## orthorhombic SSc$_{2}$Si in Cmcm
DFT (r2SCAN) results
remark: metallic, and in good metals electrons carry most of the heat
electronic thermal conductivity by Wiedemann Franz at 300 K: 19 W/(m K)
bulk over shear modulus: 1.47
longitudinal sound speed: 7.56 km/s
transverse sound speed: 4.51 km/s
mean sound speed: 4.99 km/s
Debye temperature: 568 K
minimum lattice thermal conductivity: 1.3 W/(m K)

## Y2Zr3Si4 in P21/c
DFT (r2SCAN) results
remark: metallic, and in good metals electrons carry most of the heat
electronic thermal conductivity by Wiedemann Franz at 300 K: 9.4 W/(m K)
bulk over shear modulus: 1.52
longitudinal sound speed: 6.48 km/s
transverse sound speed: 3.84 km/s
mean sound speed: 4.25 km/s
Debye temperature: 464 K
minimum lattice thermal conductivity: 1.1 W/(m K)

## tetragonal GeRuSm in P4/nmm
DFT (r2SCAN) results
remark: metallic, and in good metals electrons carry most of the heat
electronic thermal conductivity by Wiedemann Franz at 300 K: 13 W/(m K)
bulk over shear modulus: 1.95
longitudinal sound speed: 4.32 km/s
transverse sound speed: 2.38 km/s
mean sound speed: 2.66 km/s
Debye temperature: 289 K
minimum lattice thermal conductivity: 0.67 W/(m K)

## Pt2ZnAl in P4/mmm
DFT (r2SCAN) results
remark: metallic, and in good metals electrons carry most of the heat
electronic thermal conductivity by Wiedemann Franz at 300 K: 130 W/(m K)
bulk over shear modulus: 2.58
longitudinal sound speed: 4.62 km/s
transverse sound speed: 2.34 km/s
mean sound speed: 2.62 km/s
Debye temperature: 322 K
minimum lattice thermal conductivity: 0.88 W/(m K)

## tetragonal BGa$_{2}$LaRu$_{2}$ in P4/mmm
DFT (r2SCAN) results
remark: metallic, and in good metals electrons carry most of the heat
electronic thermal conductivity by Wiedemann Franz at 300 K: 28 W/(m K)
bulk over shear modulus: 1.44
longitudinal sound speed: 5.84 km/s
transverse sound speed: 3.51 km/s
mean sound speed: 3.88 km/s
Debye temperature: 453 K
minimum lattice thermal conductivity: 1.1 W/(m K)

## CsC8 in P6/mmm
DFT (r2SCAN) results
remark: metallic, and in good metals electrons carry most of the heat
electronic thermal conductivity by Wiedemann Franz at 300 K: 58 W/(m K)
bulk over shear modulus: 1.50
longitudinal sound speed: 8.07 km/s
transverse sound speed: 4.79 km/s
mean sound speed: 5.31 km/s
Debye temperature: 652 K
minimum lattice thermal conductivity: 1.7 W/(m K)
expt.: CsC8 (phase not stated): Debye temperature 342.1 K (calorimetric, from low-temperature T^3 term, low-temperature specific heat)

## orthorhombic AlAuCaSr in Amm2
DFT (r2SCAN) results
remark: metallic, and in good metals electrons carry most of the heat
electronic thermal conductivity by Wiedemann Franz at 300 K: 21 W/(m K)
bulk over shear modulus: 2.87
longitudinal sound speed: 3.17 km/s
transverse sound speed: 1.54 km/s
mean sound speed: 1.74 km/s
Debye temperature: 168 K
minimum lattice thermal conductivity: 0.37 W/(m K)

## tetragonal Pd$_{2}$Si$_{2}$Sr in I4/mmm
DFT (r2SCAN) results
remark: metallic, and in good metals electrons carry most of the heat
electronic thermal conductivity by Wiedemann Franz at 300 K: 31 W/(m K)
bulk over shear modulus: 2.13
longitudinal sound speed: 5.05 km/s
transverse sound speed: 2.71 km/s
mean sound speed: 3.03 km/s
Debye temperature: 341 K
minimum lattice thermal conductivity: 0.83 W/(m K)